Relaxed structures from a DFT study of Ti on La's site in La2O3 (P-3m1)

They can include metastable forms and reference structures, such as a clean host or a free molecule. Learned potentials proposed many of the starting structures, and made any amorphous part.

A periodic cell (La47O72Ti, charge -2, net moment 1 μB), relaxed in HSE06:
120
Lattice="0 13.6321 0 11.8057 -6.816 0 0 -6.816 -12.254" pbc="T T T"
O 3.949 0.013 -12.251
O 5.943 -10.227 -12.223
O 9.802 -10.193 -12.157
O 7.906 -6.833 -12.237
O 11.792 -6.761 -12.233
O 9.814 -3.416 -12.237
O 7.822 -0.046 -12.24
O 1.96 -3.078 -12.121
O 11.509 -0.188 -12.139
La 11.788 -11.341 -10.801
La 5.899 -7.953 -10.767
La 3.877 -4.532 -10.843
La 1.917 5.7 -10.827
La 9.834 -7.946 -10.711
La 7.856 -4.543 -10.747
La 11.802 -4.545 -10.728
La 1.971 -1.137 -10.714
La 5.908 -1.135 -10.714
La 9.832 -1.141 -10.715
La 3.938 2.288 -10.746
La 7.874 2.295 -10.721
O 1.931 -5.673 -10.152
O 5.868 -5.669 -10.149
O 9.826 -5.673 -10.055
O 3.964 -2.285 -10.054
O 5.908 1.145 -10.06
O 1.975 1.181 -10.067
O 9.821 1.157 -10.06
O 3.907 4.565 -10.137
O 7.858 -9.065 -10.049
O 11.783 -9.078 -10.044
O 7.829 -2.295 -10.032
O 0.007 4.523 -10.044
O 3.907 -4.569 -8.361
O 11.803 -11.354 -8.349
O 5.878 -7.943 -8.34
O 7.854 -4.562 -8.309
O 11.795 -4.549 -8.284
O 1.989 -1.137 -8.264
O 9.838 -1.142 -8.255
O 3.953 2.288 -8.316
O 7.877 2.297 -8.275
O 1.96 5.685 -8.333
O 9.843 -7.942 -8.246
O 5.89 -1.119 -8.241
La 5.88 -5.671 -7.685
La 3.938 -2.324 -7.65
La 9.851 1.138 -7.65
La 3.918 4.545 -7.669
La 1.938 7.955 -7.689
La 9.829 -5.661 -7.625
La 0.022 -2.279 -7.635
La 7.856 -2.284 -7.614
La 1.967 1.157 -7.631
La 5.914 1.162 -7.63
La 0.012 4.538 -7.639
La 7.839 4.578 -7.636
O 7.826 -6.828 -6.158
O 1.965 -3.482 -6.187
O 5.876 -3.488 -6.194
O 2.001 3.381 -6.161
O 5.918 3.454 -6.173
O 0.029 6.849 -6.164
O 9.791 -3.43 -6.144
O 0.077 0.025 -6.096
O 7.901 0.03 -6.13
O 3.909 0.069 -6.071
O 9.908 3.401 -6.093
O 3.935 6.779 -6.119
La 9.872 -7.982 -4.623
La 3.946 -4.591 -4.62
La 7.867 -4.567 -4.612
La 2.044 -1.061 -4.568
La 5.85 -1.084 -4.553
La 9.837 -1.142 -4.619
La 3.935 2.197 -4.561
La 7.934 2.277 -4.62
La 1.993 5.679 -4.621
La 5.893 5.65 -4.616
La 0.032 9.106 -4.61
La 11.802 -4.558 -4.513
O 9.821 -5.731 -3.997
O 3.949 -2.374 -4.008
O 7.876 -2.289 -4
O 9.878 1.122 -3.959
O 6.007 1.196 -3.985
O 7.873 4.543 -3.982
O 0.027 4.568 -4.012
O 3.931 4.5 -3.936
O 5.91 7.927 -3.949
O 1.973 7.951 -3.95
O 0.063 11.386 -3.949
O 1.929 1.182 -3.811
O 7.887 -4.581 -2.168
O 11.601 -4.435 -2.165
O 6.043 -1.208 -2.161
O 9.871 -1.143 -2.186
O 7.904 2.266 -2.171
O 9.821 5.636 -2.225
O 1.983 5.717 -2.207
O 5.891 5.67 -2.184
O 0.003 9.104 -2.171
O 3.95 9.08 -2.157
O 1.954 -1.067 -2.071
O 3.884 2.263 -2.05
Ti 2.71 0.719 -1.922
La 3.996 -2.22 -1.567
La 5.906 1.07 -1.556
La 9.876 -5.738 -1.515
La 7.951 -2.321 -1.521
La 9.859 1.127 -1.512
La 0.056 4.528 -1.521
La 7.85 4.527 -1.522
La 3.907 4.557 -1.498
La 11.793 4.572 -1.502
La 5.911 7.932 -1.51
La 1.972 7.981 -1.513
O 3.959 -0.013 -0.095
O 5.909 3.45 -0.006
O 1.924 10.232 -0.002

A periodic cell (La47O72Ti, net moment 1 μB), relaxed in HSE06:
120
Lattice="0 13.6321 0 11.8057 -6.816 0 0 -6.816 -12.254" pbc="T T T"
O 4.187 -6.949 -12.183
O 1.966 -3.099 -12.179
O 11.551 -0.141 -12.165
O 7.875 -0.011 -12.241
La 9.853 -7.948 -10.751
La 0.006 -4.545 -10.787
La 3.931 -4.542 -10.784
La 1.967 -1.134 -10.751
La 5.899 -1.129 -10.75
La 1.959 5.699 -10.792
La 5.901 -7.945 -10.743
La 7.861 -4.566 -10.736
La 11.781 -4.528 -10.745
La 9.838 -1.128 -10.74
La 3.958 2.295 -10.747
La 7.886 2.251 -10.743
O 1.969 -5.668 -10.151
O 7.913 -9.119 -10.11
O 11.781 -9.092 -10.069
O 5.904 -5.654 -10.054
O 9.831 -5.679 -10.092
O 3.963 -2.275 -10.071
O 7.829 -2.31 -10.102
O 5.906 1.141 -10.101
O 1.97 1.207 -10.114
O 9.838 1.164 -10.052
O 0.017 4.531 -10.062
O 3.912 4.536 -10.072
O 5.917 -7.953 -8.276
O 9.824 -7.948 -8.313
O 3.923 -4.55 -8.31
O 0.014 -4.55 -8.311
O 7.869 -4.55 -8.282
O 11.795 -4.547 -8.294
O 1.97 -1.114 -8.285
O 5.921 -1.13 -8.317
O 9.823 -1.133 -8.268
O 3.947 2.273 -8.301
O 7.872 2.271 -8.289
O 1.964 5.715 -8.334
La 11.796 -9.087 -7.67
La 3.951 -2.271 -7.672
La 7.864 -2.282 -7.653
La 5.91 1.127 -7.653
La 1.969 1.159 -7.689
La 7.879 4.538 -7.659
La 0.014 4.558 -7.663
La 3.915 4.562 -7.671
La 1.967 7.96 -7.668
La 5.89 -5.674 -7.646
La 9.833 -5.689 -7.644
La 9.852 1.147 -7.646
O 1.983 3.453 -6.182
O 7.905 -6.816 -6.092
O 11.771 -6.833 -6.144
O 1.971 -3.37 -6.115
O 5.873 -3.385 -6.122
O 9.846 -3.431 -6.104
O 3.985 -0.005 -6.148
O 7.823 0.012 -6.083
O 5.881 3.377 -6.099
O 9.863 3.424 -6.124
O 0.02 6.811 -6.114
O 3.921 6.803 -6.115
La 11.786 -4.535 -4.671
La 1.965 -1.155 -4.713
La 3.965 2.292 -4.704
La 9.837 -7.953 -4.621
La 7.889 -4.558 -4.592
La 3.938 -4.518 -4.595
La 5.903 -1.128 -4.618
La 9.849 -1.144 -4.598
La 7.853 2.254 -4.591
La 1.971 5.698 -4.624
La 5.895 5.675 -4.598
La 0 9.107 -4.597
O 1.973 1.143 -4.137
O 7.882 -2.283 -3.959
O 9.841 1.133 -3.953
O 0.006 4.51 -3.954
O 7.858 4.531 -3.96
O 1.971 7.978 -3.958
O 5.901 7.954 -3.953
O 9.877 -5.663 -3.937
O 3.886 -2.238 -3.93
O 5.854 1.165 -3.917
O 3.936 4.505 -3.939
O 0.046 11.387 -3.937
O 7.898 -4.56 -2.156
O 9.862 -1.155 -2.161
O 5.926 -1.147 -2.213
O 1.951 -0.793 -2.153
Ti 2.019 1.114 -2.156
O 0.259 2.129 -2.174
O 3.638 2.129 -2.151
O 7.854 2.257 -2.157
O 1.966 5.713 -2.218
O 5.887 5.67 -2.164
O 9.817 5.669 -2.214
O -0.001 9.115 -2.166
O 3.938 9.118 -2.161
La 9.923 -5.701 -1.514
La 7.879 -2.28 -1.532
La 3.934 -2.207 -1.504
La 5.85 1.109 -1.498
La 9.845 1.132 -1.52
La 0.062 4.487 -1.521
La 3.881 4.524 -1.508
La 7.866 4.537 -1.532
La 1.968 7.969 -1.53
La 5.904 7.954 -1.52
La 0 11.421 -1.507
O 9.954 -3.479 -0.064
O 5.784 3.335 -0.076
O 1.966 10.381 -0.091
O 5.884 -3.392 -0.017
O 7.849 0.003 -0.007
O 9.856 3.418 -0.014
O 0.001 6.831 0
O 3.929 6.808 -0.022

A periodic cell (La47O72Ti, charge +2, net moment 1 μB), relaxed in HSE06:
120
Lattice="0 13.6321 0 11.8057 -6.816 0 0 -6.816 -12.254" pbc="T T T"
O 1.969 -3.287 -12.165
O 4.25 -6.935 -12.12
O 11.491 -0.119 -12.12
La 11.761 -11.453 -10.752
La 3.98 -4.638 -10.752
La 1.968 5.687 -10.776
La 5.931 -7.953 -10.712
La 9.878 -7.968 -10.749
La 7.876 -4.565 -10.719
La 11.769 -4.496 -10.74
La 5.862 -1.152 -10.749
La 9.81 -1.137 -10.712
La 1.967 -1.046 -10.72
La 3.972 2.32 -10.74
La 7.865 2.251 -10.719
O 7.946 -9.125 -10.093
O 1.967 -5.688 -10.133
O 9.845 -5.689 -10.109
O 0.041 -2.32 -10.129
O 3.894 -2.32 -10.13
O 7.795 -2.309 -10.093
O 5.896 1.127 -10.109
O 1.967 1.195 -10.143
O 0.006 4.54 -10.055
O 3.929 4.54 -10.055
O 5.946 -5.666 -10.006
O 9.795 1.15 -10.006
O 9.875 -7.96 -8.331
O 0.002 -4.585 -8.295
O 3.933 -4.585 -8.295
O 7.891 -4.54 -8.259
O 11.8 -4.537 -8.302
O 1.967 -1.092 -8.321
O 5.865 -1.144 -8.331
O 3.94 2.279 -8.303
O 7.85 2.276 -8.259
O 1.968 5.696 -8.323
O 5.945 -7.962 -8.226
O 9.796 -1.146 -8.227
La 9.844 -5.698 -7.658
La 0.01 -2.311 -7.691
La 3.925 -2.311 -7.691
La 5.897 1.117 -7.658
La 1.967 1.168 -7.683
La 0.003 4.572 -7.662
La 3.932 4.572 -7.662
La 1.968 7.927 -7.651
La 5.915 -5.675 -7.61
La 7.816 -2.275 -7.645
La 9.826 1.141 -7.61
La 7.925 4.541 -7.645
O 7.97 -6.802 -6.077
O 9.908 -3.469 -6.054
O 5.841 -3.367 -6.13
O 1.968 -3.316 -6.128
O 0.017 0.031 -6.109
O 3.918 0.031 -6.108
O 7.771 0.013 -6.078
O 5.833 3.347 -6.054
O 1.968 3.413 -6.12
O 9.899 3.449 -6.13
O 0.029 6.772 -6.089
O 3.907 6.772 -6.089
La 11.752 -4.502 -4.744
La 1.968 -1.175 -4.747
La 3.989 2.314 -4.743
La 9.857 -7.943 -4.603
La 7.916 -4.562 -4.575
La 3.944 -4.52 -4.574
La 5.884 -1.127 -4.603
La 9.836 -1.137 -4.604
La 7.825 2.254 -4.575
La 11.797 2.296 -4.574
La 1.968 5.683 -4.593
La 5.905 5.679 -4.604
O 7.873 -2.282 -3.968
O 9.832 1.143 -3.962
O 1.967 1.155 -4.034
O 7.868 4.534 -3.968
O 5.909 7.959 -3.961
O 9.927 -5.637 -3.871
O 11.784 -2.323 -3.896
O 3.855 -2.235 -3.895
O 5.814 1.179 -3.871
O 3.957 4.493 -3.896
O 1.968 7.969 -3.94
O 0.08 11.397 -3.895
O 7.889 -4.555 -2.156
O 5.917 -1.156 -2.207
O 9.835 -1.132 -2.168
Ti 1.968 1.151 -2.223
O 7.853 2.261 -2.156
O 1.968 5.679 -2.165
O 5.906 5.684 -2.168
O 9.823 5.66 -2.207
O 1.967 -0.675 -2.052
O 11.799 2.299 -2.14
O 3.942 9.115 -2.14
O 0.421 2.096 -2.004
O 3.516 2.095 -2.006
La 9.87 -5.725 -1.459
La 7.861 -2.28 -1.529
La 3.947 -2.211 -1.476
La 11.778 -2.237 -1.513
La 5.872 1.091 -1.459
La 9.823 1.151 -1.516
La 7.88 4.537 -1.529
La 3.962 4.578 -1.513
La 11.794 4.605 -1.477
La 1.968 7.966 -1.525
La 5.917 7.968 -1.516
O 9.959 -3.484 -0.087
O 5.782 3.331 -0.087
O 1.967 10.404 -0.079
O 5.879 -3.391 -0.003
O 7.828 0.012 -0.02
O 9.861 3.425 -0.002
O 0.011 6.749 -0.028
O 3.925 6.749 -0.028
O 7.913 6.828 -0.02

A periodic cell (La47O72Ti, charge +1), relaxed in HSE06:
120
Lattice="0 13.6321 0 11.8057 -6.816 0 0 -6.816 -12.254" pbc="T T T"
O 4.231 -6.968 -12.157
O 1.968 -3.065 -12.176
O 11.511 -0.152 -12.157
La 0.002 -4.556 -10.768
La 3.935 -4.556 -10.768
La 1.968 5.696 -10.784
La 9.86 -7.951 -10.741
La 5.911 -7.947 -10.721
La 7.852 -4.567 -10.722
La 11.777 -4.515 -10.736
La 1.968 -1.139 -10.733
La 5.882 -1.135 -10.741
La 9.83 -1.131 -10.721
La 7.89 2.249 -10.722
La 3.965 2.301 -10.736
O 7.93 -9.126 -10.1
O 11.776 -9.105 -10.054
O 1.968 -5.674 -10.141
O 9.83 -5.68 -10.102
O 3.966 -2.289 -10.054
O 7.812 -2.31 -10.1
O 5.912 1.136 -10.102
O 1.968 1.213 -10.129
O 0.02 4.534 -10.053
O 3.916 4.534 -10.053
O 5.907 -5.652 -10.023
O 9.834 1.164 -10.023
O 9.83 -7.945 -8.308
O 0.018 -4.562 -8.284
O 3.919 -4.562 -8.284
O 7.872 -4.542 -8.267
O 11.791 -4.546 -8.295
O 1.968 -1.118 -8.266
O 5.912 -1.129 -8.308
O 3.951 2.27 -8.295
O 7.87 2.274 -8.267
O 1.968 5.709 -8.323
O 5.93 -7.958 -8.243
O 9.812 -1.142 -8.243
La 11.79 -9.101 -7.666
La 9.827 -5.692 -7.65
La 3.952 -2.285 -7.666
La 5.915 1.124 -7.65
La 1.968 1.16 -7.701
La 0.014 4.565 -7.664
La 3.922 4.565 -7.664
La 1.968 7.942 -7.652
La 5.893 -5.674 -7.623
La 7.845 -2.276 -7.642
La 9.849 1.142 -7.623
La 7.897 4.54 -7.642
O 1.968 3.417 -6.155
O 7.939 -6.801 -6.071
O 11.785 -6.802 -6.114
O 9.893 -3.463 -6.068
O 5.865 -3.377 -6.112
O 1.968 -3.339 -6.083
O 3.957 0.014 -6.114
O 7.803 0.015 -6.071
O 5.848 3.353 -6.068
O 9.876 3.439 -6.113
O 0.023 6.779 -6.091
O 3.913 6.779 -6.091
La 1.968 -1.196 -4.755
La 11.744 -4.514 -4.741
La 3.998 2.302 -4.741
La 9.841 -7.945 -4.604
La 7.893 -4.568 -4.572
La 3.938 -4.52 -4.573
La 5.901 -1.129 -4.604
La 9.857 -1.146 -4.576
La 7.849 2.248 -4.572
La 11.804 2.296 -4.573
La 1.968 5.689 -4.606
La 5.885 5.67 -4.576
O 1.968 1.139 -4.084
O 7.887 -2.287 -3.958
O 7.855 4.529 -3.958
O 9.902 -5.643 -3.888
O 3.867 -2.234 -3.904
O 9.842 1.133 -3.943
O 5.84 1.173 -3.888
O 0.001 4.477 -3.906
O 3.935 4.476 -3.906
O 5.9 7.949 -3.943
O 1.968 7.979 -3.949
O 0.069 11.398 -3.904
Ti 1.968 1.141 -2.269
O 5.935 -1.157 -2.213
O 1.968 5.723 -2.214
O 9.807 5.659 -2.213
O 7.886 -4.562 -2.144
O 9.856 -1.149 -2.147
O 1.968 -0.68 -2.102
O 0.39 2.051 -2.108
O 3.546 2.051 -2.108
O 7.856 2.254 -2.144
O 11.803 2.298 -2.144
O 5.886 5.667 -2.147
O 3.939 9.114 -2.144
La 9.879 -5.729 -1.469
La 7.879 -2.285 -1.527
La 3.955 -2.211 -1.477
La 5.863 1.087 -1.469
La 9.841 1.133 -1.507
La 0.064 4.533 -1.477
La 3.872 4.533 -1.477
La 7.863 4.531 -1.527
La 11.787 4.605 -1.477
La 5.901 7.949 -1.507
La 1.968 7.971 -1.52
O 9.989 -3.507 -0.078
O 5.753 3.309 -0.078
O 1.968 10.42 -0.096
O 5.868 -3.382 -0.011
O 7.824 0.01 -0.004
O 9.874 3.434 -0.011
O 0.001 6.772 -0.018
O 3.935 6.772 -0.018
O 7.918 6.826 -0.005

A periodic cell (La47O72Ti, net moment 1 μB), relaxed in HSE06:
120
Lattice="0 13.6321 0 11.8057 -6.816 0 0 -6.816 -12.254" pbc="T T T"
O 4.186 -6.95 -12.184
O 1.966 -3.1 -12.179
O 11.551 -0.142 -12.166
O 7.875 -0.013 -12.242
La 9.853 -7.949 -10.751
La 0.006 -4.546 -10.788
La 3.931 -4.543 -10.784
La 1.967 -1.135 -10.751
La 5.898 -1.13 -10.751
La 1.959 5.698 -10.793
La 5.9 -7.947 -10.743
La 7.861 -4.567 -10.736
La 11.781 -4.529 -10.746
La 9.838 -1.129 -10.741
La 3.958 2.293 -10.747
La 7.886 2.25 -10.743
O 1.969 -5.669 -10.152
O 7.912 -9.12 -10.11
O 11.78 -9.093 -10.069
O 5.904 -5.655 -10.055
O 9.831 -5.68 -10.093
O 3.963 -2.276 -10.072
O 7.829 -2.312 -10.103
O 5.906 1.14 -10.102
O 1.97 1.205 -10.114
O 9.837 1.163 -10.052
O 0.017 4.53 -10.063
O 3.912 4.535 -10.072
O 5.917 -7.954 -8.276
O 9.824 -7.949 -8.314
O 0.014 -4.551 -8.311
O 3.923 -4.552 -8.311
O 7.868 -4.551 -8.283
O 11.795 -4.548 -8.294
O 1.97 -1.115 -8.286
O 5.921 -1.131 -8.317
O 9.822 -1.134 -8.268
O 3.947 2.271 -8.302
O 7.872 2.27 -8.29
O 1.964 5.714 -8.335
La 11.795 -9.089 -7.671
La 3.951 -2.273 -7.673
La 7.864 -2.283 -7.653
La 5.91 1.126 -7.654
La 1.969 1.157 -7.69
La 7.879 4.537 -7.659
La 0.014 4.557 -7.664
La 3.915 4.56 -7.671
La 1.967 7.958 -7.669
La 5.889 -5.676 -7.646
La 9.833 -5.69 -7.644
La 9.852 1.146 -7.647
O 1.983 3.452 -6.182
O 7.905 -6.817 -6.093
O 11.771 -6.834 -6.145
O 1.971 -3.371 -6.116
O 5.873 -3.386 -6.123
O 9.846 -3.432 -6.105
O 3.985 -0.006 -6.148
O 7.823 0.011 -6.084
O 5.88 3.376 -6.1
O 9.863 3.423 -6.125
O 0.02 6.81 -6.114
O 3.92 6.802 -6.115
La 11.786 -4.536 -4.671
La 1.965 -1.157 -4.714
La 3.964 2.291 -4.704
La 9.837 -7.954 -4.621
La 7.889 -4.559 -4.593
La 3.937 -4.52 -4.595
La 5.902 -1.129 -4.618
La 9.849 -1.145 -4.599
La 7.852 2.253 -4.592
La 1.971 5.697 -4.625
La 5.894 5.674 -4.599
La -0.001 9.105 -4.598
O 1.973 1.141 -4.137
O 7.881 -2.284 -3.96
O 9.841 1.132 -3.953
O 0.006 4.509 -3.954
O 7.858 4.53 -3.961
O 1.971 7.977 -3.959
O 5.901 7.953 -3.953
O 9.877 -5.664 -3.938
O 3.886 -2.24 -3.931
O 5.854 1.164 -3.917
O 3.936 4.504 -3.94
O 0.046 11.386 -3.937
O 7.898 -4.561 -2.156
O 9.861 -1.156 -2.162
O 5.926 -1.148 -2.213
O 1.951 -0.794 -2.154
Ti 2.018 1.112 -2.157
O 0.259 2.128 -2.175
O 3.638 2.128 -2.152
O 7.853 2.256 -2.158
O 1.966 5.712 -2.219
O 5.887 5.669 -2.164
O 9.817 5.668 -2.214
O -0.001 9.114 -2.167
O 3.938 9.117 -2.162
La 9.923 -5.702 -1.514
La 7.879 -2.281 -1.533
La 3.934 -2.208 -1.505
La 5.85 1.108 -1.499
La 9.845 1.131 -1.52
La 0.062 4.486 -1.522
La 3.88 4.523 -1.508
La 7.866 4.536 -1.532
La 1.967 7.968 -1.53
La 5.904 7.953 -1.521
La 0 11.42 -1.508
O 9.953 -3.48 -0.064
O 5.784 3.333 -0.077
O 1.966 10.379 -0.091
O 5.884 -3.393 -0.018
O 7.849 0.002 -0.007
O 9.856 3.417 -0.014
O 0.001 6.83 -0.001
O 3.929 6.807 -0.023

A periodic cell (La47O72Ti, net moment 1 μB), relaxed in HSE06:
120
Lattice="0 13.6321 0 11.8057 -6.816 0 0 -6.816 -12.254" pbc="T T T"
O 5.974 -10.226 -12.209
O 7.952 -6.892 -12.182
O 11.796 -6.787 -12.175
O 9.846 -3.449 -12.248
O 7.873 -0.027 -12.187
O 2.011 -3.073 -12.139
O 11.56 -0.226 -12.119
La 7.854 -4.596 -10.753
La 3.836 -4.473 -10.826
La 3.96 2.332 -10.768
La 1.859 5.733 -10.807
La 11.785 -11.358 -10.735
La 6.033 -8.017 -10.743
La 9.887 -7.933 -10.72
La 11.776 -4.546 -10.724
La 9.818 -1.162 -10.715
La 1.96 -1.104 -10.732
La 5.908 -1.127 -10.742
La 7.885 2.21 -10.738
O 5.817 -5.717 -10.231
O 3.933 4.652 -10.209
O 7.942 -9.14 -10.078
O 1.935 -5.656 -10.089
O 7.814 -2.349 -10.098
O 3.953 -2.238 -10.065
O 5.886 1.145 -10.1
O 1.992 1.23 -10.096
O 11.802 -9.106 -10.025
O 9.826 -5.678 -10.045
O 11.803 -2.305 -10.021
O 9.845 1.132 -10.027
O 3.922 -4.529 -8.353
O 5.96 -7.96 -8.34
O 9.847 -7.948 -8.255
O 7.817 -4.6 -8.324
O 11.796 -4.563 -8.255
O 1.964 -1.096 -8.265
O 5.927 -1.122 -8.321
O 7.872 2.245 -8.289
O 3.957 2.351 -8.345
O 1.951 5.698 -8.311
O 11.798 -11.374 -8.249
O 9.807 -1.161 -8.246
La 5.84 -5.68 -7.702
La 3.954 -2.252 -7.661
La 2.002 1.181 -7.678
La 3.934 4.608 -7.709
La 1.983 7.968 -7.657
La 9.816 -5.675 -7.613
La 0.012 -2.278 -7.635
La 7.84 -2.319 -7.64
La 11.804 -2.28 -7.632
La 5.889 1.133 -7.649
La 9.829 1.116 -7.622
La 7.901 4.5 -7.624
O 4.012 0.04 -6.195
O 3.982 6.837 -6.208
O 2.003 -3.397 -6.135
O 5.863 -3.379 -6.146
O 9.741 -3.446 -6.12
O 0.019 -0.005 -6.058
O 7.801 0 -6.058
O 2.015 3.407 -6.137
O 5.919 3.42 -6.12
O 9.799 3.382 -6.103
O 0.001 6.753 -6.062
O 7.917 -6.816 -6.037
La 1.938 -1.144 -4.678
La 3.947 2.33 -4.677
La 9.83 -7.962 -4.599
La 7.925 -4.567 -4.566
La 3.956 -4.5 -4.604
La 9.857 -1.192 -4.572
La 5.913 -1.103 -4.587
La 0.1 2.179 -4.571
La 7.869 2.246 -4.582
La 11.798 2.244 -4.599
La 1.947 5.681 -4.617
La 5.927 5.699 -4.606
O 2.072 1.093 -4.024
O 3.945 4.583 -3.966
O 1.997 7.967 -3.977
O 0.006 11.33 -3.97
O 9.923 -5.669 -3.893
O 7.85 -2.278 -3.909
O 3.914 -2.224 -3.933
O 9.834 1.091 -3.939
O 5.859 1.169 -3.903
O 0.019 4.436 -3.937
O 7.859 4.517 -3.933
O 5.91 7.982 -3.94
O 1.886 -0.941 -2.227
O 11.801 2.249 -2.18
O 3.727 2.266 -2.214
O 1.937 5.715 -2.216
O 5.913 5.706 -2.167
O 9.812 5.656 -2.194
O 3.941 9.152 -2.155
O 7.94 -4.575 -2.125
O 9.896 -1.204 -2.145
O 5.891 -1.108 -2.079
O 0.394 2.032 -2.085
O 7.848 2.233 -2.126
Ti 2.279 0.965 -1.905
La 9.992 -5.724 -1.487
La 7.891 -2.291 -1.505
La 3.853 -2.186 -1.542
La 9.849 1.089 -1.507
La 5.792 1.193 -1.53
La 0.103 4.4 -1.507
La 7.855 4.529 -1.514
La 11.785 4.55 -1.519
La 3.903 4.584 -1.524
La 1.984 7.968 -1.53
La 5.919 7.974 -1.516
O 3.526 0.244 -0.412
O 5.78 3.397 -0.106
O 3.916 6.857 -0.053
O 1.932 10.356 -0.097
O 10.012 -3.521 -0.044

A periodic cell (La47O72Ti, charge -1, net moment 2 μB), relaxed in HSE06:
120
Lattice="0 13.6321 0 11.8057 -6.816 0 0 -6.816 -12.254" pbc="T T T"
O 4.14 -6.932 -12.209
O 7.903 -6.84 -12.218
O 1.949 -3.062 -12.155
O 0.005 0.039 -12.221
O 7.856 -0.025 -12.21
O 5.93 3.39 -12.224
O 11.516 -0.149 -12.144
La 11.802 -11.354 -10.776
La 5.908 -7.953 -10.764
La 7.86 -4.575 -10.751
La 3.922 -4.528 -10.795
La 3.962 2.302 -10.755
La 1.949 5.701 -10.801
La 9.851 -7.938 -10.744
La 11.786 -4.53 -10.74
La 1.958 -1.122 -10.735
La 5.902 -1.134 -10.742
La 9.826 -1.13 -10.731
La 7.869 2.245 -10.741
O 1.962 -5.661 -10.156
O 7.913 -9.122 -10.106
O 5.894 -5.659 -10.083
O 9.836 -5.676 -10.077
O 3.956 -2.269 -10.061
O 7.822 -2.321 -10.092
O 5.9 1.134 -10.083
O 1.975 1.217 -10.093
O 0.014 4.532 -10.056
O 3.913 4.544 -10.087
O 11.781 -9.086 -10.046
O 9.831 1.163 -10.041
O 5.918 -7.95 -8.305
O 9.818 -7.948 -8.305
O 3.923 -4.551 -8.328
O 7.864 -4.562 -8.296
O 0.008 -4.55 -8.305
O 11.795 -4.544 -8.281
O 1.972 -1.106 -8.265
O 5.921 -1.134 -8.307
O 9.82 -1.139 -8.264
O 3.951 2.28 -8.298
O 7.868 2.27 -8.287
O 1.965 5.721 -8.347
La 11.799 -9.081 -7.652
La 5.889 -5.674 -7.662
La 3.951 -2.278 -7.663
La 1.972 1.171 -7.673
La 7.868 4.538 -7.663
La 0.022 4.564 -7.663
La 3.918 4.563 -7.672
La 1.965 7.966 -7.675
La 9.831 -5.691 -7.64
La 7.856 -2.293 -7.639
La 5.91 1.125 -7.643
La 9.844 1.14 -7.643
O 11.748 -6.838 -6.156
O 5.884 -3.418 -6.152
O 1.985 3.478 -6.208
O 7.891 -6.82 -6.099
O 1.973 -3.394 -6.141
O 9.817 -3.431 -6.103
O 4 -0.002 -6.149
O 7.847 0.013 -6.098
O 5.893 3.405 -6.121
O 9.86 3.418 -6.117
O 0.026 6.807 -6.124
O 3.931 6.802 -6.128
La 11.771 -4.534 -4.664
La 2.001 -1.139 -4.688
La 3.973 2.262 -4.679
La 9.844 -7.957 -4.622
La 7.885 -4.556 -4.589
La 3.944 -4.547 -4.601
La 5.867 -1.099 -4.58
La 9.841 -1.149 -4.597
La 7.886 2.266 -4.595
La 1.974 5.688 -4.628
La 5.9 5.669 -4.603
La 0.009 9.103 -4.602
O 1.927 1.175 -4.187
O 3.896 -2.314 -3.969
O 7.878 -2.284 -3.961
O 9.852 1.123 -3.952
O 0.01 4.509 -3.963
O 3.939 4.515 -3.955
O 7.862 4.534 -3.955
O 1.973 7.97 -3.961
O 0.044 11.377 -3.96
O 9.872 -5.673 -3.939
O 5.926 1.204 -3.948
O 5.909 7.95 -3.946
O 5.983 -1.177 -2.178
O 9.881 -1.166 -2.16
Ti 2.135 1.048 -2.209
O 0.292 2.106 -2.182
O 11.802 2.286 -2.173
O 1.962 5.721 -2.221
O 5.893 5.68 -2.165
O 9.81 5.662 -2.212
O 3.941 9.127 -2.152
O 7.915 -4.572 -2.149
O 1.847 -0.849 -2.147
O 3.634 2.246 -2.136
O 7.853 2.25 -2.142
La 3.905 -2.138 -1.556
La 9.964 -5.708 -1.515
La 7.908 -2.296 -1.525
La 5.777 1.101 -1.546
La 9.84 1.12 -1.516
La 0.087 4.45 -1.526
La 7.856 4.528 -1.527
La 3.887 4.555 -1.507
La 11.787 4.584 -1.509
La 1.974 7.98 -1.528
La 5.908 7.967 -1.516
O 9.987 -3.493 -0.067
O 5.778 3.363 -0.063
O 1.943 10.37 -0.076
O 9.841 3.401 -0.005
O 3.925 6.833 -0.019
